DFT results

Crystal & Symmetry & Theory & ΔEf [eV atom⁻¹] & experimental value \\
\hline
Ba3Sr2Sn4O13 & Cmcm & r2SCAN+rVV10 & -2.6 & - \\
Cu₂W₄O₁₃ & P1, No. 1 & DFT (r2SCAN) & -2.0 & - \\
MgZnAl₄O₈ & R3m, No. 160 & DFT (r2SCAN) & -3.0 & - \\
CuAlCr4Te8 & F-43m & DFT (r2SCAN) & -0.5 & - \\
CaScHf₃N₅ & C2/m, No. 12 & DFT (r2SCAN) & -2.0 & - \\
CdSiAs₂ & Pca2₁, No. 29 & DFT (r2SCAN) & -0.2 & CdSiAs2 (I-42d): formation enthalpy = -74.5 kJ/mol, or -0.193 eV/atom \\
SnAs₂O₇ & P2₁, No. 4 & DFT (r2SCAN) & -1.4 & - \\
YHfGe₂ & Pmn2₁, No. 31 & DFT (r2SCAN) & -0.8 & - \\
TmAg3Cl6 & R-3 & DFT (r2SCAN) & -1.4 & - \\
hexagonal TaSi₂ & - & r2SCAN+rVV10 & -0.5 & formation enthalpy = -119.3 kJ/mol, or -0.4122 eV/atom (hexagonal) \\
Pd4B & P63/mmc & DFT (r2SCAN) & -0.1 & - \\
Sc₂Zr₃N₄ & P-3m1, No. 164 & DFT (r2SCAN) & -1.9 & - \\